DFT results

Compound & Symmetry & System & Functional & Mean atomic volume [A^3/atom] \\
\hline
NaAg$_{2}$ScCl$_{6}$ & R$\bar{3}$ & +2% uniaxial strain along [1-100] & PET-OMat-S+D3(BJ) (machine-learned potential) & 24 \\